Calculated properties

r²SCAN gives a Ge-on-Ti substitution (Ge_Ti) in C15 TiCo2 (space group Fd-3m) (1 in 8) a substitutional energy of -1.70 eV.

WC predicts that In2Al2PAs3 (space group P-4m2) has a theoretical maximum gap around the Fermi energy of 0.770 eV and a theoretical E_LUMO − E_HOMO of 0.770 eV.

PBEsol predicts that the ordered InAs0.2Sb0.8 (100) surface (space group I-4) (20.3 Å film) has a valence band maximum below the vacuum level of 4.40 eV.

AM05 gives the Zr2VCN2 (010) surface (space group Imm2) (4.5 Å film) an E_vac − EF of 2.29 eV.

PBEsol predicts that the (110) surface of NiAgAl2 (space group P4/mmm) (6.1 Å film) has a surface energy γ of 1.34 J m⁻².

HSE12s predicts that Ag5Sn2 (space group P-1) has a density of states within about 0.4 eV of the Fermi energy of 0.268 states/eV per atom.

PBEsol gives Cs6Li9S2Br13 (space group P1) (middle pair) a theoretical maximum gap around the Fermi energy of 2.441 eV and a theoretical E_LUMO − E_HOMO of 2.441 eV.

r²SCAN gives the neutral Se self-interstitial (Se_i) in ordered CdSe0.875Te0.125 (space group Pm) (32-atom cell, from the pure elements) a defect formation enthalpy ΔHf of 1.39 eV.

LDA gives the neutral Zn self-interstitial (Zn_i) in Cd2Zn6S5Se3 (space group P3m1) (48-atom cell) (remark: doubtful: the cells may differ in a second way, such as a distortion that only some of them made, so their differences needn't come from the stated change) a theoretical maximum gap around the Fermi energy of 0.652 eV and a theoretical E_LUMO − E_HOMO of 0.000 eV.

PBEsol gives Zr2Sn (space group P63/mmc) a Hill-averaged shear modulus GH of 58.47 GPa, a Young's modulus E in the Hill approximation of 150.3 GPa, an elastic modulus C11 of 206.5 GPa, an elastic modulus C12 of 96.69 GPa, an elastic modulus C13 of 51.41 GPa and an elastic modulus C33 of 239.1 GPa.

HSE06 gives the (100) surface of Mg2ZrRh (space group I4/mmm) (10.7 Å film) a density of states within about 0.2 eV of the Fermi energy of 0.572 states/eV per atom.

PBEsol gives the Sc4Pd2NiZn (11-20) surface (space group R-3m) (6.9 Å film) a surface energy γ of 1.36 J m⁻².

vdW-DF-cx predicts that PdNiGe (space group P4/nmm) has a density of states within about 0.4 eV of the Fermi energy of 0.234 states/eV per atom.

HSE06 predicts that In16P2CAs13 (space group Amm2) has a theoretical maximum gap around the Fermi energy of 0.443 eV and a theoretical E_LUMO − E_HOMO of 0.000 eV.

LDA predicts that ZrTeS4 (space group C2/m) has an electron band mass of 0.26 m_e.

MACE-MPA-0 (machine-learned potential) gives a neutral vacant Fe site (Vac_Fe) in TiFe6Sn6 (space group P6/mmm) (39-atom cell, from the pure elements) (remark: not the ground state) a defect formation enthalpy ΔHf of 0.45 eV.

HISS predicts that the CdHg2Te3 (010) surface (space group Cc) (13.8 Å film) (remark: doubtful: it includes the strain energy of another functional's geometry) has a surface energy γ of 0.22 J m⁻².

LDA predicts that a Mo-on-Ti substitution (Mo_Ti) (next to 3 Ni and 11 Ti) in Ti13Ni2 (space group P-1) (7.69% Mo) has a density of states within about 0.4 eV of the Fermi energy of 1.330 states/eV per atom.

r²SCAN gives Ti4Ga5Sn (space group P4/m) an enthalpy of formation of -0.46 eV per atom.

r²SCAN gives NbSi3C4 (space group Pm) a unit-cell edge length a of 5.520 angstrom, a unit-cell parameter b of 3.124 angstrom and a length of lattice vector c of 10.49 angstrom.

PET-OMat-S (machine-learned potential) gives Sn2Si5C4Ge3 (space group Cm) an enthalpy of formation of 0.35 eV per atom.

r²SCAN predicts that a neutral vacant Au site (Vac_Au) in AuCu2InS4 (space group I-42m) (32-atom cell, from the pure elements) has a defect formation enthalpy ΔHf of 0.90 eV.

MACE-MPA-0+D3(BJ) (machine-learned potential) predicts that Sb substituting for Se (next to 1 In) in YInSe3 (space group P3m1) (1 in 27) has a substitutional energy of 2.23 eV.

MACE-MPA-0 (machine-learned potential) gives a neutral Ge vacancy (site 1 of 4) in RhNi3Ge4 (space group Pm) (32-atom cell, from the pure elements) a defect formation enthalpy ΔHf of 1.94 eV.

r2SCAN+rVV10 predicts that a Bi-on-Se substitution (Bi_Se) (3-fold site) in γ-Sr2GeSe4 (1 in 16) has a M_tot per cell of 1 μB and a largest single-site spin moment (m_max) of 0.307 μB.

r²SCAN predicts that GdYNb2O8 (space group I-4m2) has an enthalpy of formation of -3.38 eV per atom.

HSEsol predicts that a Co-on-Ni substitution (Co_Ni) in Cu2NiAsS4 (space group I-42m) (1 in 4) (remark: doubtful) has a M_tot per cell of 1.314 μB and a largest single-site spin moment (m_max) of 2.173 μB.

HSE06 gives a neutral vacant Ru site (Vac_Ru) in MgRuFeP2 (space group I-4m2) (25-atom cell) a density of states within about 0.4 eV of the Fermi energy of 0.335 states/eV per atom.

PBEsol+SOC gives the Fe5AlSi4 (101) surface (space group P4/mmm) (5.4 Å film) a net magnetization of 0.49 μB/atom.

v2-sregTM predicts that MgCo6GaC2 (space group Fm-3m) has a density of states within about 0.4 eV of the Fermi energy of 0.636 states/eV per atom, a degree of spin polarisation around EF of 1.94 % and a largest single-site spin moment (m_max) of 0.848 μB.

optB88-vdW gives the (001) surface of IrIn2O6 (space group Pnnm) (17.4 Å film) a density of states within about 0.2 eV of the Fermi energy of 0.551 states/eV per atom.

HSE06 gives La3SiC2O9F3 (space group Amm2) (remark: doubtful: it includes the strain energy of another functional's geometry) an alloy formation enthalpy from the P-62m parent compounds LaCO3F and LaSiO3F of 11.51 meV atom⁻¹.